Computed values

When WZ GaAs is calculated with GW (G0W0@PBE), the calculated min. direct gap is 0.947 eV. In experiments on GaAs (cubic, F-43m), the band gap is 1.42 eV (direct).